Crystal & System & Method & Remark & log10(R_W(110)/R_Ta2O5) for uptake at 150 °C & log10(R_W(110)/R_Ta2O5) for uptake at 250 °C & log10(R_W(110)/R_Ta2O5) for uptake at 350 °C \\
\hline
pristine W(110) compared to a-Ta2O5 with a surface OH density of 4.7 per nm² & initial uptake of tetrakis(dimethylamido)hafnium after the inhibitor 3-hexyne (100 Pa; a layer with a one-molecule gap in each cell wherever it stays), at 10 Pa precursor & transition-state theory on rev-vdW-DF2//r²SCAN+rVV10 (no better than guessing on published processes) & this method missed its lab check on sticking probabilities; first steps on ideal surfaces, not a film's selectivity; one patch of a glass that a learned potential made; the slab has a lower form; this approach missed its lab check on selectivity; uptake on Ta2O5 may be too high; uptake on W(110) is rough & -10.4 & -10.5 & -10.5 \\